DFT results

compound	space group	functional	net spin moment [μ_B/atom]
HgMg$_{3}$B$_{6}$O$_{13}$	No. 35	r2SCAN	0.00
RuOF$_{2}$	No. 191	r2SCAN	0.00
In$_{3}$Pt$_{6}$Ca$_{13}$Ba$_{2}$	No. 12	PBEsol	0.00
Pd$_{3}$Pt$_{3}$BBi$_{2}$	No. 189	r2SCAN	0.00
Ni$_{4}$La$_{2}$CsAs$_{4}$O$_{2}$	No. 139	r2SCAN	0.00
Cu3Ti-type SnCu$_{3}$	-	r2SCAN	0.00
InAgTeS	No. 24	HSEsol	0.00
RhY$_{4}$Se$_{3}$	No. 65	r2SCAN	0.00